Q: What does hybrid DFT (HSE06) give for Eu at the Sr position in Sr2Ir3Rh [R-3m, No. 166] (on 1 of 8 sublattice sites)?
A: The ΔE_sub is -0.59 eV.

Q: What does SCAN give for I at the Te position in AgAlSTe [I212121, No. 24] (on 1 of 8 sublattice sites) (remark: doubtful: it includes the strain energy of another functional's geometry)?
A: The ΔE_sub is 1.08 eV.

Task: estimate the DFT (PBEsol) result for Sc at the Hf position in SrHfPt [P4/nmm, No. 129] (on 1 of 8 sublattice sites).
Answer: ΔE_sub -0.24 eV

Task: estimate the DFT (PBEsol) result for As substituting for Sn in K2TiSnO6 [P4mm] (1 in 4) (remark: doubtful).
Answer: ΔE_sub -1.79 eV

Q: What does r²SCAN+rVV10 give for Sn at the Bi position (site 1 of 2) in rhombohedral BaBiO3 (on 1 of 6 sublattice sites)?
A: The ΔE_sub is -2.06 eV.

Q: What does hybrid DFT (HSE06) give for Fe at the In position in zinc blende InP [F-43m, No. 216] (on 1 of 16 sublattice sites) (remark: doubtful: it includes the strain energy of another functional's geometry)?
A: The ΔE_sub is 1.00 eV.

Q: What does OFR2 give for Au at the Ir position (next to 8 Ir and 4 Ru) in RuIr3 [P4/mmm, No. 123] (on 1 of 24 sublattice sites) (remark: doubtful: it includes the strain energy of another functional's geometry)?
A: The ΔE_sub is 1.32 eV.

Task: estimate the hybrid DFT (HSE06) result for a Cu substitutional (12-fold site) in W [Pm-3n, No. 223] (on 1 of 32 sublattice sites).
Answer: ΔE_sub 1.47 eV

Task: estimate the PET-OMat-S (machine-learned potential) result for Cr at the Mg position in AlB2-type MgB2 (on 1 of 8 sublattice sites).
Answer: ΔE_sub -0.62 eV

Q: What does hybrid DFT (HSE06) give for As at the Se position (site 2 of 2) in ordered MgSe0.5Te0.5 [Cm, No. 8] (on 1 of 12 sublattice sites)?
A: The ΔE_sub is 2.86 eV.

Task: estimate the DFT (PBEsol) result for Pb at the Li position in Na2LiRhH6 [Fm-3m, No. 225] (on 1 of 4 sublattice sites) (remark: doubtful).
Answer: ΔE_sub 3.49 eV

Task: estimate the r²SCAN+D3(BJ) result for As at the Se position (site 1 of 3) in Hg2Zn6S5Se3 [R3m, No. 160] (on 1 of 9 sublattice sites) (remark: doubtful: it includes the strain energy of another functional's geometry).
Answer: ΔE_sub 2.10 eV